Simulation summary

crystal & system & functional & Al-P Wiberg bond order (bond to the leaving group) & intrinsic atomic orbital charge on the central Al [e] & intrinsic atomic orbital charge on the leaving P [e] \\
\hline
AlCl2(H2O)-PH2 AlP cluster at the second transition state of aqueous Br2 oxidation of its Al-P bond & 3 further explicit waters, etchant at 1 mol/L, multistep oxidation; at this point: Al-P breaks & ωB97M-V/SMD//B3LYP-D4 & 0.09 & 1.23 & 0.28 \\